Br-decorated Si dangling-bond defect (two Si-Si back bonds, one Si-O back bond) close to the Si(001)-HfO2 interface, interface 1 (HfO2 on the upper Si(001) face), 0.5 Å into the Si by HSE06 (remark: one site in one model; the site was built around H, so may be tight; a lower structure may be missing; the passivant also bonds to other atoms; not checked against measurements) -> passivation reaction energy (negative if exothermic) exchanging atoms with Br2 molecules (Fermi level at mid-gap of Si) -1.78 eV, passivation reaction energy (negative if exothermic) from HBr, releasing 1/2 H2 (Fermi level at mid-gap of Si) -1.24 eV